DFT results

orthorhombic GeO8SiSn2 in Pmmm, no. 47 by DFT (PBEsol) -> mean interatomic distance between silicon and its 6 nearest neighbouring atoms 1.882 Å
triclinic GeHf2O8Si in P-1, no. 2 by DFT (PBE) -> mean interatomic distance between silicon and its 6 nearest neighbouring atoms 1.848 Å
orthorhombic ordered Sn0.125Si0.375Ge0.5 in Amm2, no. 38 by DFT (PBE) -> mean interatomic distance between silicon and its 6 nearest neighbouring atoms 2.748 Å